α-V2O5 (Pmmn), As substituting for O (2-fold site), 1 in 20 / vdW-DF-C09 / total spin moment per cell: 5 μB / largest local spin magnetic moment μ_spin: 0.909 μB
trigonal Sn2As2Se5 (P-3m1, No. 164), Bi substituting for Se (BiSe) (next to 3 As), 1 out of 20 / HSE06 / calculated gap between the highest occupied and lowest unoccupied levels: 0.000 eV
tetragonal Cs2MgI4(100) surface (I4/mmm, No. 139), film thickness 5.8 Å / HSE03 / calculated lowest direct bandgap: 4.065 eV
tetragonal SrCaNb2O6(100) surface (I-42m, No. 121), film thickness 8.4 Å / HSE06 (remark: doubtful: it includes the strain energy of another functional's geometry) / surface energy σ: 1.28 J m-2
zirconium dioxide, (110) slab, ≈7 Å thick, Zr → Sn substitution at the outermost Zr sites / PBEsol / electron affinity (EA): 4.21 eV
tetragonal Ag2CdGeTe4 (I-4, No. 82), neutral Ag monovacancy (VAg) (site 1 of 2), 32-atom supercell, referenced to the pure elements / PBEsol / ΔEf: 0.45 eV
IrGeSe, (001) slab, around 14 Å in thickness, indices relative to the ordered structure's axes, outermost Se exchanged for Te / rev-vdW-DF2 (remark: doubtful: the average over energy may be far from the value at the Fermi level itself, and can even change the other way) / DOS near EF (about ±0.2 eV): 0.256 states/eV per atom
Cd4Hg3ZnS8 (Pm), neutral S vacancy (site 7 of 8), 32-atom cell / PBE0 / calculated widest band gap in the vicinity of the Fermi level: 2.523 eV / calculated gap between the highest occupied and lowest unoccupied levels: 2.523 eV